formula  space group  system  method  remark  static dielectric constant  experiment
GaAlAs2  P-4m2  -  DFT-PBEsol  doubtful  13  -
rhombohedral RhNaS2  R-3m  -  DFT-PBEsol  doubtful  15  -
Al3P2As  P3m1  at 2 GPa  DFT-PBEsol  -  11  -
orthorhombic AlGaPAs  Pmm2  (001) plane strained biaxially by -3%, remaining dimensions unchanged  DFT-PBEsol  -  12  -
LuSiO  R-3m  -  DFT-PBEsol  doubtful  19  -
rhombohedral BiTaLi2O6  R3  -  DFT-PBEsol  -  30  -
hexagonal KO  P6_3/mmc  -  DFT-PBEsol  -  9  -
orthorhombic UNa2O4  Pbam  shear strain of +1.5% between the [010] and [100] directions  DFT (r2SCAN)  -  10  -
tetragonal WCs4O5  I4  -  DFT-PBEsol  -  10  -
half-Heusler ZrNiSn  F-43m  -  DFT-PBEsol  doubtful  27  -
tetragonal ordered Ga0.2Al0.8N  I-4  +2% uniaxial strain parallel to [110]  DFT-PBEsol  -  9  -
rhombohedral GaScO3  R-3  in the unit cell of ScAlO3  DFT-PBEsol  -  17  -
hexagonal Zn3S2Se  P6_3mc  -  DFT-PBEsol  -  9  -
TiSiO4  Cmmm  -  DFT-PBEsol  doubtful: two programs disagree under PBEsol  126  Ti0.5Si0.5O2 (alloy): static permittivity 23 (sol-gel film calcined at 600 C, 0.5 kHz to 13 MHz, approximate)
CsH  Pm-3m  +1% biaxial strain in the (111) plane  DFT-PBEsol  -  14  -
cubic HfOS  P2_13  -  DFT-PBEsol  -  16  -
InGa2Al3N6  P3m1  -2.25% biaxial strain in the (0001) plane, other dimensions held  DFT-PBEsol  doubtful  10  -
cubic CsPCl6  F-43m  -  DFT-PBEsol  -  4  -
orthorhombic ordered AlSb0.875As0.125  Fmm2  -  DFT-PBEsol  doubtful  13  -
LaHfPO6  P312  -  DFT-PBEsol  -  19  -
monoclinic Zn2SrCs2S4  C2/m  -  DFT-PBEsol  -  10  -
K2MgBr2Cl2  I4/mmm  -  DFT-PBEsol  -  9  -
monoclinic Zn3CaO4  Cm  -  DFT-PBEsol  doubtful  10  -
cubic VAg3Te4  P-43m  -  DFT-PBEsol  doubtful  11  -